{"formula": "Mn2N", "sg": "Pnnm, No. 58", "case": "(001) plane strained biaxially by +2%", "measured": "unstrained Mn2N (orthorhombic, Pbcn): ordered moment = 1.6 μB (for Mn, 120 K)", "xc": "optB86b-vdW+SOC", "D(E) averaged from about 0.2 eV below to about 0.2 eV above EF [states/eV per atom]": 0.679, "largest atomic spin magnetic moment [μB]": 2.201, "largest absolute orbital contribution to an atom's magnetic moment [μB]": 0.012}
{"formula": "Ir2Co7Ni", "sg": "P3m1, No. 156", "case": "5 GPa", "xc": "DFT-r2SCAN", "D(E) averaged from about 0.2 eV below to about 0.2 eV above EF [states/eV per atom]": 0.773, "spin polarization P close to the Fermi level [%]": -39.22, "largest atomic spin magnetic moment [μB]": 1.990}
{"formula": "Cu2AuSn", "sg": "Cmmm, No. 65", "case": "cell parameters taken from Cu2InSn", "xc": "DFT-r2SCAN", "D(E) averaged from about 0.2 eV below to about 0.2 eV above EF [states/eV per atom]": 0.340}
{"formula": "PdCuPSeS", "sg": "Cmc2_1, No. 36", "xc": "BEEF-vdW", "D(E) averaged from about 0.2 eV below to about 0.2 eV above EF [states/eV per atom]": 0.323}